{"formula": "Nb2CSi", "sg": "No. 59", "xc": "rev-vdW-DF2", "calculated band-gap energy [eV]": 0.00}
{"formula": "Si-XII", "expt.": "Si (diamond, Fd-3m): band gap = 1.14 eV (298 K)", "xc": "SCC-DFTB (tight binding)", "calculated band-gap energy [eV]": 0.66}
{"formula": "HfTiS4", "sg": "P-3m1", "case": "+1% biaxial strain in the (0001) plane", "xc": "optB88-vdW", "calculated band-gap energy [eV]": 0.30}
{"formula": "Fe2BaPAs", "sg": "No. 107", "xc": "DFT-r2SCAN", "calculated band-gap energy [eV]": 0.00}
{"formula": "Ga3PAs2", "sg": "Cm", "xc": "PBE0@PBE", "calculated band-gap energy [eV]": 2.05}
{"formula": "ZnSiN2", "sg": "No. 156", "case": "at 5 GPa", "xc": "LAK", "calculated band-gap energy [eV]": 1.63}
{"formula": "NiTiGeSi", "sg": "No. 6", "xc": "DFT-PBE", "calculated band-gap energy [eV]": 0.00}
{"formula": "PbHgO3", "sg": "No. 155", "case": "+2% biaxial strain in the (0001) plane, other dimensions held", "xc": "LAK", "calculated band-gap energy [eV]": 0.00}